Relaxed structures from a DFT study of interstitial O near the interface of amorphous HfO2 on amorphous InGaZnO4

They can include metastable forms and reference structures, such as a clean host or a free molecule. Learned potentials proposed many of the starting structures, and made any amorphous part.

A periodic cell (Ga20Hf40In20O161Zn20, charge +1, net moment 1 μB), relaxed in r2SCAN:
261
Lattice="11 0 0 0 11 0 0 0 26.3517" pbc="T T T"
O 7.829 0.994 0.042
Zn 6.645 5.451 0.065
O 6.075 8.263 0.099
In 1.761 9.325 0.176
O 5.248 10.974 0.432
O 4.596 5.525 0.472
Ga 0.919 4.329 0.714
O 3.44 8.199 0.687
In 9.582 2.099 0.914
O 10.437 5.598 0.94
Zn 5.255 1.957 1.022
O 0.272 7.958 1.073
O 7.626 9.727 1.564
O 7.222 5.504 1.847
Zn 7.079 7.697 1.763
In 4.809 9.555 1.836
O 0.786 10.287 1.808
In 1.897 1.04 1.918
O 1.95 5.378 1.922
In 9.742 9.589 1.851
O 0.77 2.85 1.985
Zn 7.28 0.576 2.051
O 3.679 2.123 2.213
O 6.638 2.406 2.339
Ga 9.051 5.494 2.287
In 3.692 6.6 2.307
O 8.91 7.477 2.314
Ga 0.69 6.743 2.42
O 9.289 0.785 2.614
O 9.246 3.639 2.711
O 5.391 7.779 2.829
O 3.199 10.431 2.845
Zn 2.986 3.755 2.894
Zn 6.221 4.18 2.931
O 1.992 7.807 3.138
O 5.853 10.867 3.387
O 4.531 4.868 3.457
O 10.524 5.916 3.645
Ga 1.592 9.594 3.579
Zn 4.229 0.916 3.743
In 0.133 3.827 3.824
Zn 8.146 2.453 3.879
O 10.426 9.31 3.921
O 1.24 0.633 4.088
In 9.218 7.618 4.537
In 10.218 0.389 4.614
O 2.034 4.023 4.57
O 7.734 6.037 4.589
In 5.86 7.237 4.816
Ga 6.865 10.414 4.826
O 3.728 6.83 4.912
O 7.378 8.701 4.934
O 6.761 3.315 5.013
O 8.186 0.73 5.205
O 10.238 2.619 5.227
O 3.75 1.732 5.407
O 2.094 9.439 5.43
In 3.684 4.82 5.557
Ga 7.296 4.829 5.907
In 2.037 0.618 6.098
Zn 5.434 2.179 6.083
Ga 3.034 8.012 6.096
O 6 0.099 6.317
O 5.668 5.623 6.326
O 9.968 7.524 6.496
O 10.986 10.738 6.503
O 4.809 8.468 6.679
Zn 0.441 8.799 6.8
Ga 10.657 3.053 6.974
Ga 7.754 0.984 7.09
O 0.107 4.77 7.432
O 8.369 4.888 7.406
O 1.88 7.426 7.385
Ga 4.904 10.141 7.46
O 1.02 1.915 7.622
O 3.318 4.491 7.575
Ga 9.792 6.098 7.599
O 6.486 2.261 7.697
O 3.164 10.704 7.703
O 9.209 2.163 7.779
Zn 5.561 6.963 7.754
O 8.476 10.58 8.04
Zn 1.778 5.609 8.095
In 10.412 0.381 8.45
O 7.21 7.269 8.694
O 0.617 9.524 8.838
In 7.814 3.463 8.937
O 5.771 10.41 9.031
Zn 2.041 2.26 9.179
Ga 4.22 4.517 9.273
O 4.522 6.427 9.271
O 10.276 6.675 9.338
In 7.577 9.193 9.262
Ga 2.401 9.986 9.259
Zn 5.513 1.377 9.448
O 3.951 2.659 9.554
O 6.113 4.466 10.02
O 3.664 8.889 9.999
O 2.408 5.383 10.109
Ga 10.912 8.333 10.085
O 2.167 0.452 10.292
O 7.188 1.947 10.283
O 10.102 0.913 10.415
Ga 3.162 7.129 10.548
O 9.042 3.961 10.589
In 6.343 6.588 10.564
O 9.286 9.034 10.607
Ga 9.645 5.688 10.784
O 1.355 2.738 10.957
O 1.408 7.896 11.084
O 6.503 8.772 11.096
Ga 4.925 9.825 11.119
O 5.074 0.65 11.312
In 8.321 0.637 11.375
Zn 0.659 0.59 11.566
In 3.404 1.819 11.584
Ga 1.713 4.396 11.638
O 8.194 6.425 11.623
Zn 6.762 3.321 11.71
O 0.011 5.209 11.912
O 4.552 6.736 11.885
O 3.507 3.904 12.136
In 9.874 3.219 12.447
In 8.585 8.434 12.555
O 0.29 9.938 12.58
O 4.224 9.392 12.789
O 7.936 2.156 12.898
Ga 4.469 5.214 12.886
Ga 1.059 8.312 12.972
O 8.112 10.493 13.05
O 6.195 4.519 13.147
O 10.781 1.54 13.195
O 2.655 0.989 13.333
O 10.393 7.467 13.363
O 2.013 6.678 13.462
Zn 5.512 8.226 13.488
O 1.184 3.902 13.581
Zn 7.772 5.78 13.703
O 7.216 7.607 13.841
O 9.39 4.587 13.988
Zn 10.263 10.709 13.959
Hf 0.225 5.704 14.129
Zn 3.283 10.296 14.166
Hf 1.432 2.105 14.451
Hf 7.446 0.969 14.642
O 4.258 5.502 14.714
O 1.844 8.839 14.755
O 5.675 2.257 15.059
Hf 2.982 7.105 15.279
O 4.696 8.198 15.321
Hf 5.681 4.234 15.385
O 8.994 10.896 15.422
O 0.681 0.312 15.541
O 8.447 2.359 15.746
O 7.347 5.209 15.679
O 6.101 10.828 15.719
O 2.887 2.618 15.82
O 1.643 5.615 15.847
O 0.105 2.81 15.912
O 10.199 6.013 15.912
O 3.375 10.712 16.071
Hf 9.182 4.273 16.201
Hf 4.519 1.269 16.496
Hf 10.034 1.173 16.607
Hf 1.282 9.704 16.703
Hf 5.801 9.052 16.767
O 7.482 8.065 16.928
O 2.378 7.824 17.143
O 10.784 8.251 17.138
O 5.38 4.291 17.324
Hf 1.75 3.358 17.436
Hf 0.586 6.398 17.453
O 10.857 4.325 17.663
O 5.057 7.404 17.91
O 10.426 10.589 17.855
O 5.83 1.466 18.023
O 8.287 4.631 17.977
Hf 6.724 6.12 18.131
Hf 9.017 8.76 18.13
O 3.454 2.293 18.238
O 9.319 2.002 18.331
O 2.223 10.21 18.346
O 1.015 1.902 18.528
O 5.069 9.915 18.534
O 2.09 5.139 18.554
O 7.926 10.402 18.589
Hf 3.519 8.477 19.006
Hf 5.197 3.224 19.117
O 8.099 7.179 19.183
Hf 9.774 3.826 19.324
O 10.569 6.095 19.337
Hf 9.591 0.446 19.646
Hf 2.522 0.833 19.603
Hf 6.263 0.243 19.74
O 5.825 5.301 19.697
O 1.643 7.75 19.699
O 9.952 8.84 19.989
O 6.808 2.509 20.145
O 4.516 1.269 20.337
Hf 1.373 5.738 20.381
O 0.43 0.169 20.597
O 8.614 4.809 20.613
O 2.94 9.929 20.622
O 4.1 3.854 20.729
O 0.425 3.987 20.685
O 4.244 7.593 20.665
O 9.595 2.239 20.821
O 8.053 0.173 20.944
Hf 9.25 6.747 20.903
Hf 0.764 9.112 21.032
O 2.219 1.971 21.286
O 5.93 9.919 21.444
Hf 4.664 5.716 21.545
Hf 7.497 3.503 21.742
Hf 0.345 2.198 21.832
O 0.161 7.004 21.767
O 7.827 7.823 21.845
O 2.54 5.925 22.003
Hf 4.055 2.329 22.223
O 6.494 5.19 22.295
Hf 4.122 9.271 22.256
Hf 7.83 9.785 22.408
O 2.048 8.682 22.615
O 10.018 9.513 22.561
O 3.998 0.249 22.833
O 6.091 2.349 22.813
O 8.982 5.736 22.926
O 5.049 7.403 23.101
O 4.138 4.268 23.162
O 0.521 0.801 23.427
O 8.551 2.985 23.406
O 0.323 3.393 23.466
Hf 7.265 6.718 23.532
Hf 1.509 6.955 23.457
O 8.495 0.104 23.997
O 3.027 2.133 24.079
O 7.279 8.706 24.133
Hf 9.736 4.418 24.339
Hf 10.352 10.389 24.354
O 6.117 0.135 24.453
O 3.911 9.339 24.546
Hf 7.153 1.888 24.575
O 0.065 6.035 24.631
O 5.732 5.843 24.793
O 2.928 6.323 24.772
Hf 4.131 0.431 24.852
O 0.58 8.617 24.878
Hf 1.153 2.04 24.969
Hf 3.981 4.26 25.1
Hf 4.503 7.525 25.259
O 8.373 6.298 25.373
O 5.088 2.461 25.506
O 7.158 3.652 25.745
Hf 7.22 9.96 25.799
O 10.762 0.777 25.921
O 10.801 3.356 25.907
Hf 10.119 7.269 25.911
O 9.273 9.226 25.929
O 8.581 3.613 25.96
O 2.283 3.662 25.985
O 2.391 0.433 26.093

A periodic cell (Ga20Hf40In20O161Zn20, charge +1, net moment 1 μB), relaxed in r2SCAN:
261
Lattice="11 0 0 0 11 0 0 0 26.3517" pbc="T T T"
O 7.837 1.024 0.057
O 5.983 8.486 0.085
In 1.709 9.334 0.211
O 5.161 0.131 0.448
O 4.273 5.763 0.469
Ga 0.919 4.373 0.719
O 3.404 8.274 0.68
In 9.486 2.172 0.857
O 10.407 5.618 0.92
Zn 5.3 2.057 0.989
O 0.153 8.013 1.129
O 6.45 5.919 1.255
O 7.673 9.735 1.532
Zn 7.001 7.794 1.682
In 4.758 9.623 1.794
In 9.756 9.645 1.837
O 0.786 10.34 1.833
In 1.934 1.08 1.913
O 7.279 4.928 1.939
O 0.911 2.929 2.033
O 1.896 5.452 1.956
Zn 7.286 0.538 2.096
O 3.727 2.187 2.206
Ga 9.081 5.495 2.325
O 8.745 7.364 2.342
O 6.656 2.316 2.429
In 3.654 6.675 2.374
Ga 0.657 6.8 2.453
O 9.298 0.818 2.607
O 9.305 3.619 2.667
Zn 2.914 3.79 2.882
O 5.334 7.885 2.865
O 3.19 10.504 2.861
O 1.956 7.878 3.146
Zn 6.06 3.945 3.198
O 5.842 10.831 3.397
O 4.475 4.882 3.497
Ga 1.601 9.663 3.591
Zn 4.276 0.972 3.725
O 10.507 5.936 3.666
In 0.14 3.834 3.837
Zn 8.211 2.444 3.897
O 10.348 9.306 3.902
O 1.211 0.655 4.107
In 9.156 7.625 4.545
In 10.193 0.375 4.616
O 2.011 4.026 4.613
O 7.692 6.037 4.613
In 5.828 7.246 4.807
O 3.687 6.85 4.911
Ga 6.835 10.408 4.852
O 7.344 8.7 5.002
O 6.771 3.296 5.058
O 8.168 0.716 5.221
O 10.177 2.646 5.219
O 3.742 1.753 5.397
O 2.078 9.469 5.44
In 3.639 4.844 5.585
Ga 7.265 4.844 5.938
In 2.026 0.641 6.102
Zn 5.393 2.172 6.141
Ga 3.006 8.035 6.103
O 5.976 0.108 6.339
O 5.626 5.627 6.334
O 9.938 7.534 6.497
O 10.963 10.745 6.507
O 4.775 8.476 6.696
Zn 0.409 8.807 6.808
Ga 10.626 3.069 6.969
Ga 7.738 0.991 7.099
O 0.079 4.783 7.435
O 8.345 4.9 7.426
O 1.849 7.436 7.382
Ga 4.881 10.145 7.479
O 0.998 1.935 7.612
O 3.282 4.502 7.599
Ga 9.767 6.114 7.606
O 6.471 2.268 7.717
O 3.147 10.729 7.712
O 9.189 2.173 7.781
Zn 5.54 6.975 7.759
Zn 1.744 5.625 8.114
O 8.458 10.594 8.058
In 10.398 0.394 8.452
O 7.196 7.273 8.693
O 0.599 9.536 8.841
In 7.802 3.473 8.952
O 5.752 10.416 9.048
Zn 2.018 2.281 9.176
Ga 4.196 4.531 9.289
O 4.509 6.439 9.281
O 10.266 6.688 9.343
In 7.562 9.195 9.265
Ga 2.38 10.002 9.264
Zn 5.497 1.391 9.459
O 3.933 2.671 9.556
O 6.095 4.473 10.032
O 3.647 8.902 9.994
O 2.393 5.401 10.12
Ga 10.898 8.348 10.092
O 2.147 0.471 10.29
O 7.175 1.956 10.287
O 10.095 0.932 10.414
O 9.038 3.973 10.591
In 6.332 6.593 10.569
Ga 3.151 7.144 10.558
O 9.269 9.046 10.609
Ga 9.636 5.7 10.79
O 1.34 2.759 10.956
O 1.397 7.911 11.084
O 6.485 8.773 11.096
Ga 4.916 9.84 11.107
O 5.056 0.667 11.319
In 8.315 0.646 11.368
Zn 0.647 0.608 11.571
In 3.385 1.835 11.582
Ga 1.701 4.412 11.65
O 8.183 6.436 11.626
Zn 6.744 3.326 11.718
O 0 5.223 11.919
O 4.543 6.747 11.893
O 3.496 3.917 12.14
In 9.86 3.23 12.451
In 8.574 8.443 12.559
O 0.27 9.944 12.565
O 4.212 9.403 12.777
O 7.922 2.164 12.892
Ga 4.46 5.223 12.893
Ga 1.051 8.324 12.972
O 8.073 10.499 13.032
O 10.764 1.55 13.198
O 6.187 4.528 13.155
O 2.631 1.001 13.324
O 10.383 7.481 13.368
O 2.008 6.684 13.45
Zn 5.503 8.236 13.472
O 1.168 3.909 13.591
Zn 7.761 5.792 13.72
O 7.205 7.619 13.846
O 9.379 4.599 13.991
Zn 10.254 10.71 13.951
Hf 0.217 5.72 14.132
Zn 3.275 10.311 14.15
Hf 1.42 2.113 14.461
Hf 7.416 0.968 14.623
O 4.252 5.506 14.722
O 1.841 8.848 14.74
O 5.649 2.253 15.056
Hf 2.984 7.123 15.266
O 4.7 8.21 15.311
Hf 5.674 4.231 15.388
O 8.96 10.877 15.396
O 0.66 0.312 15.516
O 8.423 2.357 15.719
O 7.339 5.212 15.694
O 6.081 10.828 15.716
O 2.873 2.611 15.835
O 1.643 5.644 15.835
O 0.085 2.794 15.927
O 10.193 6.014 15.916
O 3.344 10.724 16.053
Hf 9.187 4.263 16.198
Hf 4.514 1.258 16.506
Hf 9.996 1.155 16.571
Hf 1.298 9.73 16.7
Hf 5.831 9.036 16.756
O 7.509 8.044 16.917
O 2.395 7.848 17.134
O 10.798 8.258 17.128
O 5.372 4.277 17.323
Hf 0.595 6.41 17.445
Hf 1.76 3.354 17.464
O 10.881 4.337 17.651
O 10.466 10.601 17.828
O 5.08 7.402 17.894
O 5.846 1.467 18.024
O 8.305 4.609 17.97
Hf 6.747 6.107 18.113
Hf 9.033 8.753 18.124
O 3.462 2.271 18.248
O 9.323 1.988 18.296
O 2.239 10.258 18.34
O 5.09 9.918 18.509
O 1.018 1.978 18.647
O 2.109 5.137 18.555
O 7.948 10.399 18.555
Hf 3.534 8.493 18.983
Hf 5.211 3.216 19.122
O 8.115 7.175 19.18
Hf 9.824 3.789 19.304
O 10.588 6.11 19.325
Hf 9.65 0.432 19.63
Hf 6.297 0.244 19.722
Hf 2.54 0.841 19.653
O 5.841 5.293 19.681
O 1.655 7.761 19.68
O 9.964 8.888 19.978
O 6.828 2.506 20.155
O 4.545 1.267 20.358
Hf 1.383 5.752 20.372
O 0.489 0.165 20.606
O 8.639 4.79 20.556
O 4.255 7.595 20.634
O 2.97 9.919 20.603
O 4.138 3.835 20.743
O 0.426 4.022 20.735
O 9.679 2.206 20.757
O 8.092 0.169 20.914
Hf 9.256 6.712 20.895
Hf 0.79 9.114 21.018
O 2.257 1.984 21.369
O 5.965 9.923 21.43
Hf 4.67 5.723 21.53
Hf 7.519 3.546 21.713
O 0.158 7.014 21.761
O 7.869 7.817 21.847
Hf 0.37 2.222 21.862
O 2.55 5.942 21.989
Hf 4.157 9.234 22.225
Hf 4.117 2.317 22.267
O 6.493 5.212 22.273
Hf 7.877 9.773 22.37
O 2.058 8.685 22.599
O 10.045 9.547 22.561
O 4.007 0.234 22.825
O 6.152 2.418 22.871
O 8.945 5.659 22.888
O 4.134 4.279 23.142
O 5.058 7.421 23.078
O 8.705 2.901 23.229
Hf 1.518 6.96 23.443
O 0.613 0.811 23.457
O 0.398 3.389 23.522
Hf 7.224 6.724 23.541
O 8.501 0.128 23.991
O 7.248 8.754 24.107
O 3.285 2.157 24.287
Hf 9.719 4.402 24.316
Hf 10.391 10.41 24.35
O 6.107 0.286 24.532
Hf 7.326 1.948 24.529
O 3.899 9.289 24.501
O 0.078 6.026 24.611
O 2.942 6.323 24.737
O 5.793 5.842 24.849
Hf 4.11 0.266 24.852
O 0.592 8.624 24.883
Hf 1.194 2.064 25.016
Hf 4.006 4.309 25.076
O 8.44 6.315 25.293
Hf 4.547 7.475 25.278
O 8.293 3.536 25.613
O 5.59 3.099 25.713
Hf 7.256 10.021 25.762
O 10.754 0.817 25.909
Hf 10.116 7.266 25.876
O 9.281 9.251 25.879
O 10.772 3.356 25.96
O 2.276 3.708 25.981
Zn 6.935 4.812 26.039
O 2.364 0.419 26.094

A periodic cell (Ga20Hf40In20O161Zn20, charge +1, net moment 1 μB), relaxed in r2SCAN:
261
Lattice="11 0 0 0 11 0 0 0 26.3517" pbc="T T T"
O 7.835 1.02 0.056
O 5.981 8.483 0.084
In 1.707 9.33 0.21
O 5.159 0.128 0.447
O 4.272 5.759 0.468
Ga 0.917 4.37 0.717
O 3.402 8.271 0.679
In 9.485 2.168 0.855
O 10.405 5.614 0.918
Zn 5.298 2.054 0.987
O 0.151 8.009 1.129
O 6.446 5.917 1.256
O 7.671 9.732 1.532
Zn 6.999 7.792 1.681
In 4.756 9.62 1.793
In 9.754 9.642 1.835
O 0.784 10.336 1.832
In 1.932 1.077 1.911
O 7.276 4.925 1.937
O 0.909 2.926 2.032
O 1.893 5.449 1.955
Zn 7.284 0.536 2.095
O 3.724 2.184 2.204
Ga 9.079 5.492 2.322
O 8.742 7.361 2.34
O 6.653 2.312 2.428
In 3.652 6.672 2.372
Ga 0.655 6.797 2.453
O 9.296 0.815 2.606
O 9.302 3.616 2.665
Zn 2.911 3.787 2.881
O 5.332 7.882 2.864
O 3.188 10.502 2.86
O 1.955 7.875 3.145
Zn 6.058 3.943 3.198
O 5.84 10.828 3.395
O 4.473 4.879 3.496
Ga 1.6 9.66 3.59
Zn 4.275 0.97 3.723
O 10.504 5.933 3.664
In 0.137 3.831 3.835
Zn 8.208 2.441 3.896
O 10.345 9.303 3.901
O 1.209 0.652 4.106
In 9.153 7.622 4.543
In 10.191 0.372 4.615
O 2.008 4.023 4.612
O 7.689 6.034 4.612
In 5.825 7.243 4.807
O 3.684 6.846 4.911
Ga 6.832 10.405 4.85
O 7.341 8.697 5
O 6.769 3.293 5.057
O 8.166 0.713 5.22
O 10.174 2.643 5.218
O 3.74 1.75 5.396
O 2.075 9.466 5.439
In 3.637 4.84 5.584
Ga 7.262 4.841 5.937
In 2.024 0.638 6.101
Zn 5.391 2.169 6.139
Ga 3.003 8.031 6.102
O 5.973 0.105 6.337
O 5.624 5.624 6.334
O 9.936 7.531 6.495
O 10.961 10.742 6.505
O 4.773 8.473 6.694
Zn 0.406 8.805 6.806
Ga 10.624 3.066 6.967
Ga 7.736 0.988 7.098
O 0.076 4.78 7.434
O 8.342 4.897 7.425
O 1.846 7.432 7.38
Ga 4.879 10.142 7.478
O 0.996 1.932 7.611
O 3.279 4.498 7.598
Ga 9.765 6.111 7.605
O 6.469 2.265 7.715
O 3.145 10.726 7.71
O 9.187 2.17 7.78
Zn 5.537 6.972 7.758
Zn 1.742 5.622 8.114
O 8.456 10.591 8.057
In 10.396 0.391 8.451
O 7.193 7.27 8.691
O 0.597 9.534 8.84
In 7.8 3.47 8.951
O 5.75 10.414 9.046
Zn 2.016 2.278 9.175
Ga 4.194 4.528 9.287
O 4.506 6.435 9.28
O 10.264 6.686 9.342
In 7.56 9.192 9.264
Ga 2.378 9.999 9.262
Zn 5.495 1.387 9.458
O 3.931 2.668 9.555
O 6.093 4.47 10.03
O 3.645 8.899 9.992
O 2.391 5.398 10.119
Ga 10.895 8.346 10.091
O 2.145 0.468 10.288
O 7.173 1.952 10.286
O 10.094 0.93 10.413
O 9.034 3.97 10.591
In 6.33 6.59 10.567
Ga 3.149 7.142 10.557
O 9.267 9.044 10.608
Ga 9.633 5.697 10.788
O 1.338 2.756 10.955
O 1.395 7.909 11.083
O 6.482 8.77 11.094
Ga 4.913 9.837 11.106
O 5.054 0.663 11.317
In 8.314 0.643 11.367
Zn 0.645 0.604 11.57
In 3.382 1.832 11.581
Ga 1.698 4.41 11.648
O 8.181 6.433 11.625
Zn 6.743 3.324 11.716
O 10.998 5.22 11.917
O 4.541 6.744 11.892
O 3.493 3.914 12.139
In 9.858 3.227 12.45
In 8.572 8.44 12.557
O 0.267 9.941 12.563
O 4.209 9.4 12.775
O 7.92 2.161 12.89
Ga 4.458 5.22 12.892
Ga 1.048 8.321 12.971
O 8.07 10.496 13.031
O 10.762 1.546 13.197
O 6.185 4.525 13.153
O 2.628 0.997 13.323
O 2.006 6.681 13.449
O 10.381 7.478 13.367
Zn 5.5 8.233 13.47
O 1.165 3.906 13.59
Zn 7.759 5.789 13.719
O 7.202 7.616 13.845
Zn 10.251 10.707 13.95
O 9.377 4.596 13.989
Hf 0.215 5.717 14.13
Zn 3.272 10.308 14.149
Hf 1.418 2.109 14.46
Hf 7.414 0.965 14.622
O 4.25 5.503 14.721
O 1.838 8.845 14.739
O 5.647 2.25 15.055
Hf 2.982 7.12 15.265
O 4.698 8.207 15.309
Hf 5.671 4.228 15.387
O 8.957 10.874 15.395
O 0.658 0.308 15.515
O 8.421 2.354 15.717
O 7.337 5.208 15.693
O 6.079 10.825 15.714
O 2.87 2.608 15.834
O 1.641 5.641 15.834
O 0.082 2.79 15.926
O 10.19 6.011 15.915
O 3.341 10.721 16.052
Hf 9.185 4.26 16.197
Hf 4.512 1.255 16.505
Hf 9.993 1.152 16.57
Hf 1.296 9.727 16.699
Hf 5.829 9.033 16.754
O 7.507 8.041 16.916
O 2.393 7.844 17.133
O 10.796 8.255 17.127
O 5.369 4.274 17.321
Hf 0.593 6.407 17.444
Hf 1.758 3.35 17.463
O 10.879 4.333 17.65
O 10.464 10.598 17.827
O 5.078 7.398 17.893
O 5.844 1.463 18.022
O 8.303 4.606 17.969
Hf 6.745 6.103 18.113
Hf 9.031 8.75 18.123
O 3.46 2.267 18.247
O 9.321 1.985 18.295
O 2.237 10.254 18.339
O 5.088 9.914 18.508
O 1.016 1.975 18.646
O 2.107 5.134 18.554
O 7.946 10.396 18.554
Hf 3.532 8.489 18.981
Hf 5.209 3.213 19.121
O 8.114 7.171 19.179
Hf 9.822 3.786 19.303
O 10.586 6.107 19.324
Hf 9.648 0.429 19.629
Hf 6.295 0.241 19.72
Hf 2.538 0.838 19.652
O 5.839 5.29 19.68
O 1.653 7.757 19.678
O 9.963 8.885 19.977
O 6.826 2.502 20.153
O 4.543 1.263 20.357
Hf 1.381 5.748 20.371
O 0.487 0.162 20.605
O 8.637 4.787 20.555
O 4.253 7.592 20.633
O 2.968 9.915 20.602
O 4.136 3.831 20.742
O 0.424 4.019 20.734
O 9.677 2.203 20.756
O 8.09 0.165 20.913
Hf 9.254 6.709 20.894
Hf 0.788 9.11 21.016
O 2.255 1.98 21.368
O 5.963 9.919 21.429
Hf 4.668 5.719 21.53
Hf 7.517 3.542 21.712
O 0.156 7.01 21.759
O 7.867 7.814 21.846
Hf 0.368 2.219 21.86
O 2.548 5.938 21.988
Hf 4.155 9.23 22.224
Hf 4.115 2.313 22.266
O 6.492 5.208 22.272
Hf 7.874 9.769 22.369
O 2.056 8.681 22.598
O 10.043 9.543 22.56
O 4.005 0.23 22.824
O 6.15 2.414 22.87
O 8.944 5.656 22.887
O 4.132 4.275 23.141
O 5.056 7.417 23.076
O 8.703 2.898 23.229
Hf 1.516 6.956 23.442
O 0.611 0.808 23.456
O 0.396 3.386 23.52
Hf 7.222 6.721 23.539
O 8.499 0.124 23.991
O 7.246 8.75 24.106
O 3.283 2.153 24.286
Hf 9.717 4.399 24.315
Hf 10.389 10.406 24.348
O 6.105 0.282 24.532
Hf 7.323 1.945 24.528
O 3.898 9.285 24.5
O 0.076 6.022 24.61
O 2.94 6.32 24.736
O 5.792 5.839 24.848
Hf 4.108 0.262 24.851
O 0.59 8.621 24.882
Hf 1.192 2.06 25.015
Hf 4.004 4.305 25.076
O 8.438 6.311 25.291
Hf 4.546 7.472 25.277
O 8.291 3.533 25.613
O 5.589 3.095 25.712
Hf 7.254 10.017 25.76
O 10.752 0.814 25.908
Hf 10.114 7.263 25.875
O 9.279 9.247 25.878
O 10.77 3.352 25.958
O 2.274 3.704 25.98
Zn 6.934 4.81 26.039
O 2.361 0.415 26.093
